Na₂PbCdCl₆ (R3), +1.5% uniaxial deformation along [11̄00] by r²SCAN -> energy relative to the unstrained cell 0.438 meV/atom, uniaxial stress, positive in tension 0.356 GPa
α-vanadium pentoxide (Pmmn), +3% uniaxial deformation along [010] by GGA-PBEsol -> energy relative to the unstrained cell 3.765 meV/atom, uniaxial stress, positive in tension 3.296 GPa
hexagonal gallium telluride (P6₃/mmc), [112̄0]–[11̄00] shear strain: +5.4% by r2SCAN+D3(BJ) -> energy relative to the unstrained cell 8.389 meV/atom, shear stress 1.635 GPa
Ba₂LaNbO₆ (I4/m), +1.6% uniaxial deformation along [100] by r²SCAN -> energy relative to the unstrained cell 1.610 meV/atom, uniaxial stress, positive in tension 1.989 GPa
ordered Cd₀.₂₅Zn₀.₇₅O (R3m), under biaxial strain of -0.8% in the (112̄0) plane by r2SCAN+D3(BJ)-ATM -> energy relative to the unstrained cell 0.965 meV/atom, mean in-plane stress, positive in tension -1.498 GPa
enargite-type copper thiophosphate, under biaxial strain of +1.6% in the (001) plane by GGA-PBEsol -> energy relative to the unstrained cell 4.690 meV/atom, mean in-plane stress, positive in tension 2.754 GPa
BaVNiP₂ (I4̄m2), under biaxial strain of -0.8% in the (110) plane by SevenNet-0 (machine-learned potential) -> energy relative to the unstrained cell 1.130 meV/atom, mean in-plane stress, positive in tension -1.194 GPa
zinc silicon arsenide (R3m), under biaxial strain of -2% in the (112̄0) plane by PET-MAD-S 1.6 (machine-learned potential) -> energy relative to the unstrained cell 7.516 meV/atom, mean in-plane stress, positive in tension -2.838 GPa
V₂MoO₈ (Cmm2), -1% uniaxial deformation along [001] by CHGNet 0.3.0 (machine-learned potential) -> energy relative to the unstrained cell 0.241 meV/atom, uniaxial stress, positive in tension -0.534 GPa
Na₂LiTlI₄ (Cmmm), under biaxial strain of -0.5% in the (010) plane by PET-MAD-S 1.6 (machine-learned potential) -> energy relative to the unstrained cell 0.224 meV/atom, mean in-plane stress, positive in tension -0.210 GPa
Ba₆S₅Te (C2/m), [001]–[010] shear strain: +6.75% by r²SCAN -> energy relative to the unstrained cell 11.91 meV/atom, shear stress 1.617 GPa
ordered YSc₀.₅In₀.₅N₂ (Pmm2), -2.4% uniaxial deformation along [001] by r²SCAN -> energy relative to the unstrained cell 8.061 meV/atom, uniaxial stress, positive in tension -7.984 GPa